First-principles data

Q: What does rev-vdW-DF2 give for MoO(OH)Cl2(a) → MoOCl2(a) + OH(a) on the molybdenum (111) surface (remark: this method missed its lab check)?
A: The reaction barrier measured from the adsorbed reactant is 0.46 eV.

Task: estimate the RPBE//rev-vdW-DF2 result for the reaction cyclo[CH(CH(CH3)2)CH2CH2CH(CH3)CH2CH2]* → cyclo[C(CH(CH3)2)CH2CH2CH(CH3)CH2CH2]* + H* on Ru(10-11) (remark: a lower path, on which other bonds change too, may exist; the reactant is unbound in this method, so this means little).
Answer: reaction barrier measured from the adsorbed reactant 1.75 eV